DFT results

ordered Hf0.5Zr0.5SnSe4, sheet, uniaxially strained by -2.4% along a shortest lattice vector by DFT (LDA) -> uniaxial stress (tension positive) -0.766 N/m
S1 Se3 Sn1 Ti1, sheet, uniaxially strained by -2% along a shortest lattice vector by DFT (LDA) -> uniaxial stress (tension positive) -1.485 N/m
Cl2 Ni1 O2 Sn1, sheet, ε = +1.5% along the shortest lattice translation, zero transverse strain by DFT (LDA) (remark: doubtful) -> uniaxial stress (tension positive) 1.796 N/m
ZrSnSSe3, sheet, +3.6% uniaxial strain along a shortest lattice vector by DFT-PBE -> uniaxial stress (tension positive) 1.393 N/m
S2 Se2 Sn1 Zr1, sheet, uniaxially strained by -1% along a shortest lattice vector by optB88-vdW -> uniaxial stress (tension positive) -0.731 N/m
Cu1 O2 Sn1, sheet, +2.4% in-plane uniaxial strain perpendicular to the shortest lattice vector by DFT-PBE -> uniaxial stress (tension positive) 1.213 N/m
MoS3 (molybdenum(VI) sulfide), sheet, uniaxially strained by +1.5% along a shortest lattice vector by DFT-PBE -> uniaxial stress (tension positive) 0.550 N/m
GeSe (germanium(II) selenide), sheet, -0.8% in-plane uniaxial strain perpendicular to the shortest lattice vector by optB88-vdW -> uniaxial stress (tension positive) -0.273 N/m
SnO (tin(II) oxide), sheet, +1% in-plane uniaxial strain perpendicular to the shortest lattice vector by PET-OMat-S (machine-learned potential) -> uniaxial stress (tension positive) -0.495 N/m